DFT results

When AlCpI2 adsorbed on Al-terminated θ-CuAl2(001) is calculated with rev-vdW-DF2 (remark: an adsorbate has partly split), the change in zero-point vibrational energy (ZPVE) upon adsorption is -0.02 eV, the sum of net atomic Bader charges over the adsorbate is -1.22 e, the adsorption-induced work function change at a coverage of one adsorbate per 1.46 nm² is 0.07 eV and the harmonic ν_max of the adsorbate is 3155 cm^-1.
When Ru(PhEt)(chd) adsorbed on Ru(10-11) (PhEt: ethylbenzene, chd: 1,3-cyclohexadiene) is calculated with rev-vdW-DF2, the change in zero-point vibrational energy (ZPVE) upon adsorption is -0.08 eV, the sum of net atomic Bader charges over the adsorbate is -0.12 e, the adsorption-induced work function change at a coverage of one adsorbate per 1.59 nm² is -1.17 eV and the harmonic ν_max of the adsorbate is 3086 cm^-1.
When SiHI3 adspecies on the Si termination of tetragonal WSi2(112) is calculated with rev-vdW-DF2 (remark: a pose with a barely broken bond is lower; some starts fell apart, so it may be short-lived), the change in zero-point vibrational energy (ZPVE) upon adsorption is 0.01 eV, the sum of net atomic Bader charges over the adsorbate is 0.01 e, the adsorption-induced work function change at a coverage of one adsorbate per 1.24 nm² is -0.31 eV and the harmonic ν_max of the adsorbate is 2171 cm^-1.
We ran rev-vdW-DF2 on adsorbed MoF3 on Mo(321) (remark: some starts fell apart, so it may be short-lived) and found that its change in zero-point vibrational energy (ZPVE) upon adsorption is 0.02 eV, its sum of net atomic Bader charges over the adsorbate is -1.23 e, its adsorption-induced work function change at a coverage of one adsorbate per 1.11 nm² is 0.36 eV and its harmonic ν_max of the adsorbate is 471 cm^-1.
When cyclo[C(CH2CH3)(SiH3)CHCHCHCH] adsorbate on the Si-terminated (111) surface of NiSi2 is calculated with rev-vdW-DF2, the change in zero-point vibrational energy (ZPVE) upon adsorption is 0 eV, the sum of net atomic Bader charges over the adsorbate is -1.04 e, the adsorption-induced work function change at a coverage of one adsorbate per 1.15 nm² is -0.35 eV and the harmonic ν_max of the adsorbate is 3092 cm^-1.
When C2H6 adsorbed on the Co/Si termination of CoSi(100) is calculated with rev-vdW-DF2, the change in zero-point vibrational energy (ZPVE) upon adsorption is 0 eV, the sum of net atomic Bader charges over the adsorbate is 0.00 e, the adsorption-induced work function change at a coverage of one adsorbate per 1.17 nm² is -0.32 eV and the harmonic ν_max of the adsorbate is 3028 cm^-1.
We ran rev-vdW-DF2 on the SiH3N(CH3)2 adsorbate on a Mo/Si-terminated (110) slab of tetragonal MoSi2 (remark: some starts fell apart, so it may be short-lived) and found that its change in zero-point vibrational energy (ZPVE) upon adsorption is 0 eV, its sum of net atomic Bader charges over the adsorbate is -0.51 e, its adsorption-induced work function change at a coverage of one adsorbate per 1.25 nm² is -0.48 eV and its harmonic ν_max of the adsorbate is 2986 cm^-1.
When AlH2I on Al-terminated RuAl(100) is calculated with rev-vdW-DF2, the change in zero-point vibrational energy (ZPVE) upon adsorption is 0.08 eV, the sum of net atomic Bader charges over the adsorbate is -0.43 e, the adsorption-induced work function change at a coverage of one adsorbate per 1.07 nm² is 0.60 eV and the harmonic ν_max of the adsorbate is 1369 cm^-1.
We ran rev-vdW-DF2 on SiCl3F adsorbed on Ni-terminated δ-Ni2Si(100) (axes b < a < c) and found that its change in zero-point vibrational energy (ZPVE) upon adsorption is 0.02 eV, its sum of net atomic Bader charges over the adsorbate is -0.01 e, its adsorption-induced work function change at a coverage of one adsorbate per 1.05 nm² is -0.52 eV and its harmonic ν_max of the adsorbate is 897 cm^-1.
When adsorbed cyclo[CH2CH2CH2CH2CH2] on the Ru/Si-terminated CsCl-type RuSi(110) surface is calculated with rev-vdW-DF2, the change in zero-point vibrational energy (ZPVE) upon adsorption is -0.04 eV, the sum of net atomic Bader charges over the adsorbate is 0.00 e, the adsorption-induced work function change at a coverage of one adsorbate per 0.97 nm² is -0.64 eV and the harmonic ν_max of the adsorbate is 2997 cm^-1.
When HI* on ScSi(010) (Sc/Si termination, cell with c < a < b) is calculated with rev-vdW-DF2, the change in zero-point vibrational energy (ZPVE) upon adsorption is 0.01 eV, the sum of net atomic Bader charges over the adsorbate is -0.26 e, the adsorption-induced work function change at a coverage of one adsorbate per 1.16 nm² is 0.02 eV and the harmonic ν_max of the adsorbate is 1553 cm^-1.
We ran rev-vdW-DF2 on adsorbed H2 on Rh(211) and found that its change in zero-point vibrational energy (ZPVE) upon adsorption is 0.07 eV, its sum of net atomic Bader charges over the adsorbate is -0.01 e, its adsorption-induced work function change at a coverage of one adsorbate per 1.07 nm² is -0.12 eV and its harmonic ν_max of the adsorbate is 2377 cm^-1.